Computed values

When an N atom (in C9H24HfN3; bonded to 2 C and Hf; one of 3 alike) of the adsorbed product of the step O-H* + Hf(NEtMe)4 → O-Hf(NEtMe)3* + HNEtMe on hydroxylated α-Al2O3(0001), with 15.3 bridging OH per nm² (coverage 0.73 per nm²) is calculated with r2SCAN on r2SCAN+rVV10 geometries (remark: the product may have lower forms), the range of the initial-state N 1s shifts over the like atoms (highest less lowest) is 0.40 eV.